Simulation summary

CsSr2AsI2 (space group P-6m2) was studied in PET-OMAD-S (machine-learned potential), where its single-crystal elastic constant C44 equals 15.45 GPa.